Calculations on Al substituting for Pb (site 2 of 2) in Pb2SnS3 (space group P21/m) (1 in 8) with r²SCAN (remark: doubtful: it includes the strain energy of another functional's geometry) yield a substitution energy of -0.06 eV.
With GGA-PBEsol, we obtain for NiZr2 (101) (space group I4/mcm) (8.0 Å thin film) a work function of 3.59 eV.
With PET-OMat-S (machine-learned potential), we obtain for B20 CoSi (001) (8.8 Å thin film) a surface energy of 1.89 J/m2.
Calculations on As_Se (site 3 of 3) in ordered TiSe1.5Te0.5 (space group P3m1) (1 out of 12) with rev-vdW-DF2 yield a substitution energy of 1.42 eV.